First-principles data

Q: What does optB88-vdW//r2SCAN+rVV10 give for the reaction O-H* + SiHCl3 → O-SiHCl2* + HCl on amorphous Al2O3 with 7.2 OH per nm² (1.11 nm² cell) (remark: r2SCAN+rVV10 missed its lab check on barriers; a lower path may exist; an adduct forms first, over the path's highest saddle; one patch of a glass that a learned potential made; other bonds change too; the slab has a lower form)?
A: The transition-state energy (relative to the separated reactants, after an earlier step) is -0.87 eV.

Q: What does r2SCAN+rVV10 give for the reaction [C4H7O]* + Mo(CO)6 → [C4H7O]Mo(CO)5* + CO at a full inhibitor layer of butanal (bound by butanal → C4H7O* + ½ H2; 5.6 per nm²) on bare TiN(100) (1.78 nm² cell) (remark: not checked against measurements; an unconfirmed saddle)?
A: The apparent activation energy relative to the separated reactants is 2.04 eV and the Ea from the adsorbed state is 2.59 eV.

Task: estimate the r2SCAN+rVV10 result for the reaction TiI4 → TiI3* + I* at a full inhibitor layer of butanethiol (bound by BuSH → C4H9S* + ½ H2; 6.1 per nm²) on clean Cu(111) (1.48 nm² surface unit cell) (remark: not checked against measurements; a surface atom is drawn up, over an unknown barrier; from a constrained structure, not a true saddle; its electronic state is in doubt).
Answer: apparent activation energy relative to the separated reactants 2.10 eV, Ea from the adsorbed state 2.72 eV and transition-state energy difference between the inhibited and uninhibited surfaces (inhibited − uninhibited, each at its best site) 5.14 eV

Task: estimate the rev-vdW-DF2//r2SCAN+rVV10 result for the reaction O-H* + Ru(tmm)(CO)3 → O-Ru(CO)3(tmm·H)* (Ru(tmm)(CO)3 = tricarbonyl(trimethylenemethane)ruthenium) at a full inhibitor layer of pyridine (bound by pyridine → C5H4N* + H*; 2.0 per nm²), less one molecule per cell, on Mo native oxide, modeled as a-MoO₃ with 4.1 OH/nm² (1.46 nm² surface unit cell) (remark: not checked against measurements; a structure isn't fully relaxed; from a constrained structure, not a true saddle; one patch of a glass that a learned potential made).
Answer: apparent activation energy relative to the separated reactants 0.11 eV, Ea from the adsorbed state 0.77 eV and transition-state energy difference between the inhibited and uninhibited surfaces (inhibited − uninhibited, each at its best site) -0.07 eV

Q: What does optB88-vdW//r2SCAN+rVV10 give for the reaction RuO4 → RuO4* (between the inhibitors) at a full inhibitor layer of butanoic acid (bound by nPrCOOH → C4H7O2* + ½ H2; 6.3 per nm²) on clean Ru(0001) (1.57 nm² surface unit cell) (remark: not checked against measurements; the inhibitors move aside, over an unknown barrier; the top may be a constrained point on the way into the layer)?
A: The apparent activation energy relative to the separated reactants is 1.72 eV.

Task: estimate the rev-vdW-DF2//r2SCAN+rVV10 result for the reaction O-H* + Zr(NMe2)4 → O-Zr(NMe2)3* + HNMe2 (Zr(NMe2)4 = tetrakis(dimethylamido)zirconium) at a full inhibitor layer of aniline (bound by aniline + OH* → C6H6N* + H2O; 2.3 per nm²), less one molecule per cell, on hydroxylated monoclinic ZrO₂ (1̄11) surface with a bridging OH density of 4.5 nm⁻² (1.33 nm² surface unit cell) (remark: not checked against measurements; other bonds change too).
Answer: apparent activation energy relative to the separated reactants -1.61 eV, Ea from the adsorbed state -0.02 eV, transition-state energy difference between the inhibited and uninhibited surfaces (inhibited − uninhibited, each at its best site) 0.39 eV, ΔE_rxn (separated reactants → adsorbed products) -1.79 eV and ΔE, separated reactants → separated products -1.96 eV

Task: estimate the ωB97M-V//r2SCAN+rVV10 result for the reaction N-H* + Ru(EtCp)2 → N-Ru(EtCp)* + EtCpH (Ru(EtCp)2 = bis(ethylcyclopentadienyl)ruthenium) at a full inhibitor layer of (3-aminopropyl)triethoxysilane (bound by APTES → SiC9H22NO3* + H*; 1.7 per nm²), less one molecule per cell, on amorphous Si3N4 with 4.3 NH2 and 4.3 NH per nm² (1.16 nm² cell) (remark: not checked against measurements; an unconfirmed saddle; its edge-sharing tetrahedra may be unusually reactive; one patch of a glass that a learned potential made; the slab has a lower form).
Answer: apparent activation energy relative to the separated reactants 1.70 eV, Ea from the adsorbed state 3.09 eV and transition-state energy difference between the inhibited and uninhibited surfaces (inhibited − uninhibited, each at its best site) -0.29 eV

Q: What does ωB97M-V//r2SCAN+rVV10 give for the reaction [C6H6N]* + Hf(OiPr)4 → OiPr* + [C6H6N]Hf(OiPr)3 (Hf(OiPr)4 = tetraisopropoxohafnium) at a full inhibitor layer of aniline (bound by aniline + OH* → C6H6N* + H2O; 4.2 per nm²), less one molecule per cell, on amorphous HfO₂ film surface with an areal OH density of 6.7/nm² (1.19 nm² surface unit cell) (remark: not checked against measurements; from a constrained structure, not a true saddle; one patch of a glass that a learned potential made)?
A: The apparent activation energy relative to the separated reactants is -0.79 eV.